Q: What does ωB97X-D3(BJ) give for gaseous ScH(acac)2 (acac: acetylacetonate)?
A: The dipole moment is 3.79 D.

Task: estimate the DFT-PBEsol result for diffusion of O along the Ir(111)–TaN(0001) coincidence boundary, with Ta-terminated WC-type TaN (coincidence-site match of 16:13 surface cells, θ = 13.9°, TaN strain 2.7%, 2.7%) (remark: the same calculation in r2SCAN missed its lab check; an idealized interface).
Answer: segregation energy from its most stable site in bulk Ir (negative if bound) -4.56 eV

Q: What does r²SCAN on HSE06 geometries give for a Si-on-Y substitution (Si<sub>Y</sub>) in cubic yttria (Ia-3) (charge +2, spin 1/2, on the Y site with 6 O at a mean 2.28 Å, about C1 symmetry, nucleus: O with 4 Y at 2.21 to 2.37 Å, 2.67 Å from the atom with the most spin)?
A: The quadrupole coupling eQVzz/h of ¹⁷O is -1.58 MHz and the net spin on the atom (in its Voronoi cell) is 0.113 electrons.

Q: What does HSE06 on r²SCAN geometries give for an O atom (bonded to 3 Ga; 2.76 Å from the defect) at an O vacancy with one H 2.3 Å away (charge -1; as H on metal; the missing O was bonded to 1 In and 2 Ga; the metals nearest to the vacant site are Ga at 1.5 Å, Zn at 1.6 Å, Zn at 2.3 Å, Ga at 2.5 Å and Ga at 3.0 Å) in InGaZnO<sub>4</sub> with an amorphous structure (remark: such values missed their lab check; a learned potential made the glass; metals trap two of the electrons, and in HSE06 such forms are almost never as stable as charge +1)?
A: The quadrupole coupling C_Q of ¹⁷O is 5.18 MHz.

Q: What does RPBE give for Pd at the Ru/TiN coincidence phase boundary, (0001) plane of Ru against the N-terminated (111) plane of TiN (one impurity atom per 1.01 nm², near-coincidence match of 16:13 surface cells, in-plane rotation 13.9°, misfit accommodated by straining TiN 0.3% and 0.3%) (remark: not checked against measurements; an idealized interface, with no sites tried inside the TiN)?
A: The segregation energy from a substitutional site in bulk Ru (negative if bound) (most stable site) is -0.32 eV.

Q: What does RPBE//r²SCAN+rVV10 give for the reaction Al(CH3)2* → AlCH3* + CH3* (decomposition of an adsorbed fragment; the group's CH3 moves to a surface In atom that is bonded to its site, and its Al atom bonds to a surface P atom that is two bonds from its site) at two bonded surface atoms (In-CH3 and P-Al(CH3)2) on otherwise uncovered (110) surface of InP (slab model with a 1.47 nm² lateral cell) (remark: not checked against measurements; the initial surface has a lower form; the surface rearranged as it relaxed)?
A: The reaction energy is 0.34 eV.

Q: What does DD-PBE0 on HSE06 geometries give for a Tc-on-Al substitution (Tc<sub>Al</sub>) in alpha-aluminum oxide (charge 0, spin 1, about C1 symmetry, nucleus: O with 3 Al at 1.82 to 1.96 Å and 1 Tc at 2.04 Å, 2.04 Å from the atom with the most spin)?
A: The isotropic ¹⁷O hyperfine coupling a is -1.62 MHz, the axial ¹⁷O hyperfine coupling b (A∥ = a + 2b) is -3.28 MHz, the quadrupole coupling eQVzz/h of ¹⁷O is 2.57 MHz and the net spin on the atom (in its Voronoi cell) is 0.042 electrons.

Task: estimate the hybrid DFT (HSE06) result for an interstitial C atom (C<sub>i</sub>) in monoclinic zirconium dioxide (P2<sub>1</sub>/c) (spin magnetic moments of 1 and 0 μB in charge states +3 and +2, respectively, metastable in charge state +2) (remark: one charge is never the lowest (negative U); the host also self-traps holes; such barriers missed their lab check, and real ones can be far lower).
Answer: classical capture barrier from the configuration-coordinate curves (hole capture at charge +2) 0.10 eV and Marcus capture barrier (hole capture at charge +2) 0.09 eV

Task: estimate the r²SCAN+rVV10 result for the band of the scissor of NH2 bonded to Hf and Si (mixed with the scissor of NH2 bonded to Hf; 3 modes per cell) at the reacting site after the step N-HfCl2(NH2)* + NH3 → N-HfCl(NH2)2* + HCl (earlier: HfCl4 binds at N-H and loses Cl as HCl, then NH3 replaces the grafted group's Cl with NH2, releasing HCl) on β-Si<sub>3</sub>N<sub>4</sub>(0001) with surface densities of 6.0 nm⁻² for NH<sub>2</sub> and 6.0 nm⁻² for NH (computational cell 1.5 nm² in area) (remark: such values missed their lab check in r2SCAN+rVV10; the product may have lower forms).
Answer: harmonic wavenumber of the band's lowest mode 1563 cm-1, harmonic wavenumber of the band's highest mode 1594 cm-1, harmonic wavenumber (as seen by a field normal to the surface) 1568 cm-1 and harmonic wavenumber (as seen by a field parallel to the surface) 1575 cm-1

Task: estimate the hybrid DFT (HSE06) result for Hf<sub>0.5</sub>Zr<sub>0.5</sub>O<sub>2</sub> (polar orthorhombic, Pca2_1) co-doped with La on 6.25% and Y on 6.25% of cation sites, with charge-compensating vacancies on 3.12% of the O sublattice (zero stress, one Hf<sub>14</sub>Zr<sub>14</sub>La<sub>2</sub>Y<sub>2</sub>O<sub>62</sub> special quasirandom structure (SQS)).
Answer: mean static permittivity (at fixed strain) 24.3, static permittivity along the long axis a (at fixed strain) 20.9, static permittivity along b (at fixed strain) 24.9 and static permittivity along the polar axis c (at fixed strain) 27.0

Q: What does HSE06 on r²SCAN geometries give for β-Ga<sub>2</sub>O<sub>3</sub> (space group C2/m) doped with 3.2×10²¹ cm⁻³ Ta (8.33% substitution on the Ga sublattice) (ordered array of neutral impurities, 6 nearest-neighbor O, pure host's r2SCAN lattice, local symmetry C<sub>s</sub>, spin-orbit coupling neglected) (remark: not checked against measurements; dopant states pin the Fermi level, so the carrier count is an estimate)?
A: The mean energy of the minority-spin Ta d level in the conduction band (above the valence band edge) is 7.08 eV, the bottom of the minority-spin Ta d level in the conduction band (above the valence band edge) is 6.56 eV, the top of the minority-spin Ta d level in the conduction band (above the valence band edge) is 7.46 eV, the filling of the minority-spin Ta d level in the conduction band is 0.0 % and the share on Ta of the minority-spin Ta d level in the conduction band is 64 %.

Q: What does dielectric-dependent r²SCAN hybrid on r²SCAN geometries give for Si_C substitutional defect at a 90° Shockley partial with C core in silicon carbide (F-43m) (Burgers vector 1/6⟨112⟩, line along ⟨110⟩, glide plane (111), core structure: glide set, with the double-period reconstruction, one defect per 12.3 Å of line) (remark: the same calculation in r2SCAN missed its lab check in Si)?
A: The binding energy to the dislocation (positive if they attract, charge 0) is 3.15 eV.

Task: estimate the HSE06 ΔSCF result for a Si atom (bonded to 3 N at 1.72 to 1.86 Å and 1 Si at 2.46 Å; 3.5 Å from the defect's centre; 0.3 Å into the amorphous Si3N4 from the interface) at interstitial H (charge +1; 0.4 Å into the Si from the interface) in a stack of Si<sub>3</sub>N<sub>4</sub>/Si(001) stack (remark: atoms' shifts narrowly missed their lab check; one small model of the interface; the frozen core made Si's shifts 12% too large in test molecules).
Answer: core-level Si 2p binding-energy shift (relative to the same atom without the defect) 0.36 eV

Task: estimate the rev-vdW-DF2 result for Al(C<sub>2</sub>H<sub>5</sub>)<sub>3</sub>* on Al/Rh-terminated RhAl(110) precovered with 4.0 C<sub>2</sub>H<sub>5</sub>/nm² (slab area 1.01 × 10⁻¹⁴ cm² per cell) (remark: it may split as it lands).
Answer: shortest bond from adsorbate Al to surface Rh 2.59 Å, shortest bond from adsorbate Al to surface Al 3.02 Å, shortest bond from adsorbate C to surface Rh 2.23 Å, longest Al-C bond length within the adsorbate 2.44 Å, Al-H bond length within the adsorbate 1.97 Å and longest C-C bond length within the adsorbate 1.54 Å

Task: estimate the PBEsol on rescaled r²SCAN geometries result for Al<sub>3</sub>Ir (P6<sub>3</sub>/mmc) (remark: not checked against measurements).
Answer: bulk ballistic conductance per area at 300 K (along [1-100]) 0.264 ×10¹⁵ S/m²

Task: estimate the binary-encounter-Bethe (BEB) theory on G0W0 levels//ωB97X-D3(BJ) result for gaseous SnFCl (name: chlorofluorotin) (remark: this method missed its lab check).
Answer: peak total electron-impact ionization cross section 8.36 Å²

Task: estimate the ωB97X-D3(BJ) result for an intermediate of the gas-phase reaction Hf(N(CH3)2)4 + Si(NH2)4 → Hf(N(CH3)2)3(NH2) + Si(NH2)3(N(CH3)2) (singlet, with both the old and the new bonds; second reactant: a molecular model of an amino group; surface modeled: silicon nitride).
Answer: Si-N distance (bond that the reaction forms) 2.00 Å and Si-N Mayer bond order (bond that the reaction forms) 0.70

Task: estimate the HISS result for an O vacancy with added H near the interface of Hf<sub>0.5</sub>Zr<sub>0.5</sub>O<sub>2</sub>/SiO<sub>2</sub> on Si(001) (interface 2 (first one between SiO<sub>2</sub> and Hf<sub>0.5</sub>Zr<sub>0.5</sub>O<sub>2</sub>), 0.1 Å into a-Hf<sub>0.5</sub>Zr<sub>0.5</sub>O<sub>2</sub>) (remark: one site in one model; the defect moves or rebonds away from this site; includes a wider rearrangement of the stack; not checked against measurements).
Answer: binding energy (positive if bound) relative to a free H atom (charge +1 before and after) 2.36 eV

Q: What does r²SCAN+rVV10 give for monoclinic (P21/c) ZrO2 with Mg on 6.25% of the cation sites and W on 6.25% of the cation sites (stress-free, one quasi-random Zr28Mg2W2O64 cell)?
A: The density is 5.988 g/cm³ and the effective polar phonon frequency is 340 cm-1.

Task: estimate the DFT (r2SCAN) result for an O atom (bonded to 2 Ga and 1 Zn; 2.23 Å from the defect) at interstitial H (charge -1; as a hydroxyl; nearest metals Ga at 2.4 Å, Ga at 2.6 Å, Ga at 2.7 Å, Zn at 3.0 Å and Ga at 3.2 Å) in amorphous Ga-Zn-O with Ga:Zn = 5:1 (remark: not checked against measurements; a learned potential made the glass; metals trap two of the electrons; without the cell's charged background, about 0.2 eV higher per unit of positive charge; with the core hole its sign may differ).
Answer: initial-state O 1s binding-energy shift (relative to its element's mean in the defect-free film) -0.56 eV and initial-state O 1s binding-energy shift (relative to the same atom without the defect) 0.12 eV

Q: What does ωB97X-D3(BJ) give for the vapor-phase exchange reaction [Ta(N(CH<sub>3</sub>)<sub>2</sub>)5] + SiH<sub>2</sub>Cl<sub>2</sub> → [TaH(N(CH<sub>3</sub>)<sub>2</sub>)4] + SiHCl<sub>2</sub>N(CH<sub>3</sub>)<sub>2</sub>?
A: The transition-state entropy at 298 K and 1 bar (relative to the separated reactants, singlet path, step 2 of 2) is -233.6 J/(mol K) and the zero-point contribution to the transition-state enthalpy (relative to the separated reactants, singlet path, step 2 of 2) is 21.6 kJ/mol.

Q: What does r²SCAN molecular dynamics give for the recoil ejection of N from the surface of pristine Mo(100) after an uptake of 10.1 N atoms nm⁻² (single recoil event of 7.976 eV, outermost N knocked outward at 0° to the surface normal, 5 N-Mo bonds to the substrate, 0.79 nm² supercell at 0 K)?
A: The greatest force pulling the N back is 4.49 eV/Å, the rise of the N at the greatest force is 1.24 Å, the angle of its flight from the normal (as the N comes clear) is 62 degrees, the kinetic energy of its lateral motion (as the N comes clear) is 0.38 eV, the kinetic energy of the slab (as the N comes clear) is 0.33 eV and the largest displacement in the slab (as the N comes clear) is 0.34 Å.

Q: What does DFT-PBEsol give for cubic zinc blende ZnO with S replacing 2.08% of the anions (fully relaxed Zn<sub>48</sub>O<sub>47</sub>S supercell) (remark: not checked against measurements)?
A: The lattice constant a is 4.563 Å.

Q: What does hybrid DFT (HSE06) give for N_Si associated with H near the interface between SiO<sub>2</sub> and Si(001), model 3 (in the amorphous SiO<sub>2</sub>, 0.8 Å away from interface 1) (remark: one site in one model; one charge is only metastable; this method missed its lab check)?
A: The transition level above valence band of Si (0/-1) is 1.35 eV.

Task: estimate the DFT (r2SCAN) result for interstitial Sn in amorphous TiO<sub>2</sub> (net charge +2, Fermi energy at midgap, cell average over ground-state sites) (remark: not checked against measurements; a learned potential made the glass).
Answer: solution energy (against bulk Sn) -1.70 eV and solution energy (against a free Sn atom) -4.83 eV

Task: estimate the rev-vdW-DF2 result for the elementary step SiH<sub>2</sub>I<sub>2</sub>* → SiHI<sub>2</sub>* + H* on the Si termination of Mo<sub>3</sub>Si(110) at 5.9 nm⁻² I precoverage (slab area 1.35 × 10⁻¹⁴ cm² per cell) (remark: this method missed its lab check on clean surfaces' barriers; the layer rearranges into a higher form than its reference, and a lower one may exist; any barrier to entering the layer is left out).
Answer: energy of the transition state relative to the gas-phase reactant 0.56 eV

Q: What does HSE06 ΔSCF on r²SCAN+rVV10 geometries give for an O atom (in C12H29O4Zr; bonded to C and Zr; one of 3 alike) of reacted Zr(OiPr)4 (turned into C12H29O4Zr (with H from the slab, on O)) on SiO<sub>2</sub>(101) (α-cristobalite, single SiOH: 4.9 nm⁻²) (adsorption density 0.61 nm⁻²) (remark: not checked against measurements; other products may be lower)?
A: The core-level O 1s binding-energy shift (relative to O bonded to C and Zr in gaseous Zr(OiPr)4) is -0.51 eV.

Task: estimate the r²SCAN+rVV10 on rev-vdW-DF2 geometries result for an ordered monolayer of the carboxylic acid C11H5F17O2 (R-COOH → RCOO* + ½ H2, R = 1H,1H,2H,2H-perfluorodecyl) on clean Rh(111) (3.22 molecules per square nanometre, with 2 in the computational cell) (remark: this kind of calculation missed its lab check; such changes were mostly too negative).
Answer: change in work function on coating 0.51 eV

Q: What does r²SCAN+rVV10 with spin–orbit coupling give for Y_Mo with an adjacent Se vacancy in freestanding single-layer 2H-MoSe<sub>2</sub> (remark: such values missed their lab check)?
A: The transition level above valence band (+1/0) is -0.22 eV, the transition level below conduction band (+1/0) is 1.68 eV, the transition level relative to the vacuum level (+1/0) is -5.70 eV, the transition level above valence band (0/-1) is 0.63 eV, the transition level below conduction band (0/-1) is 0.83 eV and the transition level relative to the vacuum level (0/-1) is -4.85 eV.

Q: What does ωB97X-D3(BJ) give for the gas-phase oxidative addition of CH₃OH to RuCl₂(CO)₂ to form RuH(CH₃O)Cl₂(CO)₂?
A: The Hirshfeld charge on the Ru in the product is 0.45 e.

Q: What does harmonic transition-state theory on r²SCAN+rVV10//rev-vdW-DF2 give for the NbSi<sub>2</sub>(10-12) surface reaction NbI<sub>5</sub>* → NbI<sub>4</sub>* + I* (Si-terminated slab, 13.7 at./nm² of preadsorbed Si) (slab area 1.53 × 10⁻¹⁴ cm² per cell) (remark: the same calculation in rev-vdW-DF2 missed its lab check on clean surfaces' barriers; the surface itself rearranges; the layer has a lower arrangement that the search missed; the barrier may be too high, as the path starts above the reactants' lowest state; no saddle was found on the path; may be too fast, as any rise to the separated fragments isn't counted)?
A: The log10 of the forward rate constant in s⁻¹ (200 °C) is 7.5, the log10 of the forward rate constant in s⁻¹ (300 °C) is 8.7 and the log10 of the forward rate constant in s⁻¹ (400 °C) is 9.5.

Q: What does DD-r²SCAN give for a Ti-on-Sn substitution (Ti<sub>Sn</sub>) in rutile stannic oxide (P4<sub>2</sub>/mnm) (total spin moment of 1 μB in the +1 charge state and 0 μB in the 0 charge state) (remark: such values missed their lab check)?
A: The vertical emission energy if radiative (electron capture at charge +1) is 1.68 eV and the vertical photoionization energy (hole release from charge +1) is 2.31 eV.